{"compound": "amorphous InGaZnO4 of low density (5.24 g/cm³)", "system": "O atom (of a hydroxyl; neighbours In at 2.20 Å (which has 6 O), In at 2.22 Å (6 O), In at 2.22 Å (6 O); H at 0.982 Å; 0.98 Å from the defect) at interstitial H (charge +1; as a hydroxyl; nearest metals Zn at 2.4 Å, Zn at 2.4 Å, In at 2.7 Å, In at 2.7 Å and In at 2.7 Å)", "method": "LAK ΔSCF on r²SCAN geometries", "remark": "a learned potential made the glass; without the cell's charged background, about 0.2 eV higher per unit of positive charge", "core-level O 1s binding-energy shift (relative to its element's mean in the defect-free film) [eV]": 1.52}
{"compound": "breaking of the Si–N bond by aqueous H3PO4 in a Si(NHSiH3)(OSiH3)(OH)-NHSiH3 cluster representing silicon oxynitride", "system": "microsolvated by 3 extra waters, 1 mol/L etchant, associative route", "method": "ωB97M-V/C-PCM//B3LYP-D4", "remark": "this method missed its lab check; ωB97M-V's Si-N barriers are far below those from measured etch rates", "Gibbs energy barrier at 25 °C (largest rise from the reactants or any minimum reached first) [kJ/mol]": 43.0, "log10 of the Eyring rate per bond in s⁻¹ (25 °C, 1 mol/L of etchant)": 5.3}
{"compound": "NiSi", "space_group": "#62", "system": "random distribution of interstitial oxygen, N_defects/N_sites = 12.0/100", "method": "r²SCAN on PBEsol geometries", "remark": "a cell changed shape, which a film might not allow; not fully relaxed", "density of states at the Fermi level [states/(eV atom)]": 0.32}
{"compound": "amorphous HfO2 surface with an F coverage of 6.7 nm⁻²", "system": "reaction Hf(C2H5)2* + F* + C2H6(g) → Hf(C2H5)3* + HF(g) at a top Hf atom (originally bonded to 5 F and 1 O), A = 1.19 nm² per surface cell", "method": "ωB97M-V//r²SCAN+rVV10", "remark": "not checked against measurements; a state may be metastable; one patch of a glass that a learned potential made; the surface is metastable, as it has a lower form", "reaction energy of the ligand's uptake [eV]": 2.77}
{"compound": "aqueous-phase hydrolysis of the Si-O linkage by water in the Si(OH)3-OSiH3 cluster representing SiO2", "system": "associative route in pure H₂O, 4 explicit waters in addition to the reactants", "method": "LC-ωPBE-D3(BJ)/SMD//B3LYP-D4", "remark": "this method missed its lab check", "Gibbs energy of the reactant complex relative to the separated reactants (25 °C) [kJ/mol]": 17.0, "Gibbs energy of the first transition state relative to the separated reactants (Si-O forms and 2 H transfers, 25 °C) [kJ/mol]": 83.2, "Gibbs energy of the first intermediate relative to the separated reactants (adduct, 25 °C) [kJ/mol]": 81.7, "Gibbs energy of the second intermediate relative to the separated reactants (adduct, 25 °C) [kJ/mol]": 77.1, "Gibbs energy of the product complex relative to the separated reactants (25 °C) [kJ/mol]": 29.9}
{"compound": "IrSi", "space_group": "Pnma", "system": "interstitial Ir", "method": "RPBE + transition-state theory with r²SCAN vibrations", "remark": "the same calculation in r2SCAN missed its lab check on diffusion in compounds; the perfect crystal would probably distort at 0 K; a lower path may exist; the crystal distorts easily, so it may depend on the cell", "log10 of the defect's own diffusion coefficient in cm²/s at 300 °C (along a)": -18.6}
{"compound": "wurtzite ZnO", "system": "V_Zn–Cu_Zn complex, charge -2, spin 1/2, about Cs symmetry, nucleus: O with 1 Cu at 1.92 Å and 3 Zn at 1.94 to 1.98 Å, 1.92 Å from the atom with the most spin", "method": "hybrid DFT (HSE06)", "principal ¹⁷O hyperfine value (smallest in size) [MHz]": -4.65, "principal ¹⁷O hyperfine value (middle in size) [MHz]": -5.07, "principal ¹⁷O hyperfine value (largest in size) [MHz]": -26.6, "core-polarization part of the isotropic ¹⁷O hyperfine coupling [MHz]": 5.14}
{"compound": "step in which adsorbed CH3CH and adsorbed O react to give adsorbed CH3C and adsorbed OH on Rh(111)", "method": "r²SCAN+rVV10//rev-vdW-DF2", "remark": "not checked against measurements; the slab's lower magnetic state isn't used", "reaction energy (each species adsorbed separately) [eV]": -0.56}
{"compound": "gas-phase dissociative ionization e⁻ + SnMe3(NSi2H6) → SnMe3 + NSi2H6⁺ (rearranged) + 2 e⁻", "method": "PBE0-D3(BJ)//ωB97X-D3(BJ)", "remark": "not checked against measurements", "thermochemical threshold energy at 0 K [eV]": 9.50}
{"compound": "AlN(10-10), with one NH2 on each top Al and one H on each top N", "system": "band of the symmetric N-H stretch of weakly hydrogen-bonded NH2 bonded to Al (6 modes per cell) at the reacting site before the step N-H* + HfCl4 → N-HfCl3* + HCl, 0.9 nm² cell", "method": "HSE06-D3(BJ)", "mean length of the stretching bonds [Å]": 1.013}
{"compound": "Ru(CO)2 adsorbed on Ru(0001) precovered with 7.9 CO per nm²", "system": "1.02 nm² cell", "method": "rev-vdW-DF2", "remark": "an adsorbed state may be short-lived", "shortest bond from adsorbate Ru to surface Ru [Å]": 2.46, "longest Ru-C bond length within the adsorbate [Å]": 1.91, "C-O bond length within the adsorbate [Å]": 1.15}
{"compound": "c-Si", "system": "F_i–Zn_Si complex, charge 0, spin 1/2, about Cs symmetry, nucleus: Zn with 1 F at 2.07 Å and 3 Si at 2.32 to 2.51 Å, part of the defect, 2.51 Å from the atom with the most spin", "method": "hybrid DFT (HSE06)", "remark": "the isotropic part lacks core polarization", "isotropic ⁶⁷Zn hyperfine coupling a [MHz]": -29.9, "axial ⁶⁷Zn hyperfine coupling b (A∥ = a + 2b) [MHz]": 11.9}